{"compound": "dissociation of adsorbed Si2H6 into 2 adsorbed SiH3 on Cu(111)", "method": "r2SCAN+rVV10//rev-vdW-DF2", "remark": "the same calculation in rev-vdW-DF2 missed its lab check; an adsorbate has partly split; it probably has a faster way to split", "barrier height from the adsorbed reactant to the transition state [eV]": 0.10}
{"compound": "dissociation of adsorbed SiHF into adsorbed SiF and H on Mo(110)", "method": "optB88-vdW//rev-vdW-DF2", "remark": "the same calculation in rev-vdW-DF2 missed its lab check", "barrier height from the adsorbed reactant to the transition state [eV]": 0.12}
{"compound": "the reaction Ru(EtCp)* → Ru(cyclo[C(CHCH3)CHCHCHCH])* + H* on Ru(10-11)", "method": "RPBE//rev-vdW-DF2", "barrier height from the adsorbed reactant to the transition state [eV]": 0.82}
{"compound": "reaction Rh(cyclo[CH2CHCHCHCHCH])(MeCp)* → Rh(MeCp)* + cyclo[CH2CHCHCHCHCH]* on Rh(211)", "method": "rev-vdW-DF2", "remark": "this method missed its lab check; a bond is so stretched that an adsorbate may be little more than its pieces", "barrier height from the adsorbed reactant to the transition state [eV]": 0.38}